Simulation summary

## BaCrF6 (R-3m, No. 166), spin-restricted
r2SCAN results
DOS within ~0.4 eV of EF: 1.036 states/eV per atom
energy relative to the FM-initialized state: 1554 meV per Cr atom

## AlBi4GaIn8P6 (C2, No. 5), constrained to the In8AlGaP6Sb4 lattice
r2SCAN results
DOS within ~0.4 eV of EF: 0.059 states/eV per atom

## Ga3Pt5 (Pbam, No. 55)
r2SCAN results
DOS within ~0.4 eV of EF: 0.279 states/eV per atom

## AuNi9Sn2 (P-3m1, No. 164)
HSE12s results
DOS within ~0.4 eV of EF: 0.578 states/eV per atom

## Nb15Ti (Pm-3m, No. 221), +0.8% (110) biaxial strain
HSE06 results
DOS within ~0.4 eV of EF: 1.206 states/eV per atom
energy difference ΔE with respect to the unstrained lattice: 0.850 meV/atom
average in-plane stress (tensile positive): 0.914 GPa

## Si5Ge6C (Pm), at 3 GPa
LDA results
DOS within ~0.4 eV of EF: 0.069 states/eV per atom

## BiPTe (Pnma, No. 62)
TPSS results
DOS within ~0.4 eV of EF: 0.195 states/eV per atom

## Pt4Cu3AgAs8 (P-3m1)
PBEsol results
DOS within ~0.4 eV of EF: 0.408 states/eV per atom

## NbSe3Te5Ti3 (P3m1, No. 156)
rev-vdW-DF2 results
DOS within ~0.4 eV of EF: 0.669 states/eV per atom

## NiPtRu4 (Cm, No. 8), Cm atomic arrangement with 50% mixed pairs
PBEsol results
DOS within ~0.4 eV of EF: 1.171 states/eV per atom
G_Hill: 137.6 GPa
modulus of elasticity (Hill average): 360.4 GPa
total-energy difference E − E(ordered Amm2): 1.958 meV/atom
Hill-averaged Poisson ratio: 0.310
longitudinal sound velocity vl (polycrystalline): 6.016 km s⁻¹

## CoIrSc2 (Fm-3m, No. 225)
optPBE-vdW results
DOS within ~0.4 eV of EF: 0.402 states/eV per atom
spin polarisation near the Fermi level: 17.15 %
largest local magnetic moment (spin contribution): 0.493 μ_B

## AlAsB5P5 (P3m1, No. 156)
LDA results
DOS within ~0.4 eV of EF: 0.104 states/eV per atom

## CdLa3O4 (R-3m, No. 166), constrained to the Cm3CdO4 lattice
PBEsol+SOC results
DOS within ~0.4 eV of EF: 0.321 states/eV per atom

## L12 LaPd3 (Pm-3m)
r2SCAN+SOC results
DOS within ~0.4 eV of EF: 0.252 states/eV per atom

## C4Ge2Si3Sn3 (Cm, No. 8), +1.6% (001) biaxial strain
LDA results
DOS within ~0.4 eV of EF: 0.118 states/eV per atom

## Si4Ti3V2 (P2_1/c, No. 14), +1.5% (001) biaxial strain
v2-sregTM results
DOS within ~0.4 eV of EF: 0.548 states/eV per atom

## Ag3Al4IrTa4 (Amm2, No. 38), under 10 GPa
r2SCAN results
DOS within ~0.4 eV of EF: 0.496 states/eV per atom

## Br5ClO6Os3 (Fmm2, No. 42), uniaxial strain ∥ [100]: -1%
r2SCAN+D3(BJ) results
DOS within ~0.4 eV of EF: 0.657 states/eV per atom
energy difference ΔE with respect to the unstrained lattice: 0.845 meV/atom
uniaxial stress (tension positive): -1.254 GPa

## Na2O6RuSc (P4/mmm, No. 123), P4/mmm atomic arrangement with 33% mixed pairs
vdW-DF results
DOS within ~0.4 eV of EF: 0.628 states/eV per atom
largest local magnetic moment (spin contribution): 0.004 μ_B

## AgCu4Ga2LiS8 (Amm2, No. 38), -2% (010) biaxial strain
LDA results
DOS within ~0.4 eV of EF: 0.619 states/eV per atom

## Co5Ge6NiZr (Cmm2, No. 35)
r2SCAN results
DOS within ~0.4 eV of EF: 0.666 states/eV per atom
spin polarisation near the Fermi level: -10.50 %
largest local magnetic moment (spin contribution): 1.301 μ_B

## Al6AsBi2Ti15 (Fmmm, No. 69), constrained to the Ti15In6Bi2As lattice
r2SCAN+D3(BJ)+SOC results
DOS within ~0.4 eV of EF: 0.884 states/eV per atom

## Rh6CuNiAl4 (I4/mmm)
PBEsol results
DOS within ~0.4 eV of EF: 0.698 states/eV per atom
spin polarisation near the Fermi level: -23.38 %
largest local magnetic moment (spin contribution): 0.804 μ_B

## Hf6MnPd4Ti (I4mm, No. 107)
mBEEF results
remark: not the ground state; doubtful
DOS within ~0.4 eV of EF: 0.695 states/eV per atom
spin polarisation near the Fermi level: 2.23 %
largest local magnetic moment (spin contribution): 3.773 μ_B